Computed values

Compound; Space group; Case; Theory; Result
NaLiZnTe2; P3m1; (11-20) surface, 8.8 Å film; r²SCAN+SOC; calculated smallest direct gap 2.168 eV
NpSi3; P4/mmm; -; DFT-LDA; "density of states within about 0.4 eV of the Fermi level 1.185 states/eV per atom; largest spin moment on one atom 1.988 μB"